First-principles data

When a substitutional Ag impurity at the Al site (Ag_{Al}) in aluminium nitride (AlN) (charge state +1, 3 unpaired electrons) is calculated with PBEsol (remark: from a small supercell, whose images affect the defect strongly), the Ag–N distance to the 3 nearest N neighbors is 2.10 Å, the radial force constant kr between Ag and each of its 3 nearest N neighbours is 6.0 eV/Å², the interatomic distance r(Ag–N) to the 4th closest N atom is 2.12 Å and the k_stretch(Ag–N) for the 4th nearest N is 5.3 eV/Å².